Compound  Space group  Case  Method  Remark  Result
CoAg7  Fm-3m  -  GGA-PBEsol  not the ground state  elastic constant C44 58.84 GPa; maximum site-projected spin moment 1.708 μB; ν_VRH 0.354; polycrystalline longitudinal sound velocity 4.071 km/s; transverse wave speed cT in a polycrystalline solid 1.936 km/s; Debye temperature derived from elastic moduli 257.2 K
Ti2NbTe4  C2/m  under biaxial strain of +0.75% in the (001) plane  PBEsol+DMFT  -  largest paramagnetic-state d-shell local moment at long times 0.682 μB; largest instantaneous d-electron local moment 1.872 μB; quasiparticle mass enhancement 1/Z 1.642
Sc3AuGa3Ge2  P-62m  constrained to the Sc3NiGa3Ge2 lattice  WC  -  electronic DOS in a window of about ±0.2 eV centered on the Fermi energy 0.545 states/eV per atom
Ba2Pt3CuSn4  P-4m2  uniaxial [001] strain of +1.5%  r²SCAN  -  mean atomic volume 24.2 Å³/atom